Simulation summary

Task: estimate the vdW-DF2 result for Mo2Pt3Pd in Pmm2 (+1% biaxial strain in the (001) plane).
Answer: density of states within about 0.2 eV of the Fermi level 0.778 states/eV per atom, energy relative to the unstrained cell 4.132 meV/atom and mean in-plane stress, positive in tension 3.713 GPa

Task: estimate the PET-OMAD-S (machine-learned potential) result for In2GaN2Sb in P3m1 (remark: without LO-TO splitting).
Answer: highest zone-center phonon frequency 545 cm-1